DFT results

Calculations on the (001) face of CsRu4P3 in P4/mmm, no. 123 (differently terminated) with r2SCAN+rVV10 yield a surface formation energy of 0.8 J/m^2.
Calculations on interstitial H in Tm5Pd2Cd in I4/mcm with r2SCAN (remark: 4f moments left out) yield a binding energy of an extra hydrogen atom to the host lattice of 1.25 eV, a V(host + one H atom) − V(host) of -1.3 Å^3 and a change in the cell's net magnetic moment due to a single hydrogen interstitial of -1.02 Bohr magnetons.
With r2SCAN, we obtain for CsNbF6 in R-3 a net magnetic moment μ of 0.0 μB/atom.
Calculations on polycrystalline Cu containing 0.05% Zr (grain size 200 nm, Σ5(100) twist boundaries) with PBE with saddles yield a host diffusion activation energy Q_GB in the covered boundary of 1.07 eV, a solute remaining in the grains of 0.014 at%, an energy of segregation of -0.913 eV and a decimal logarithm of the life in hours of 4.22.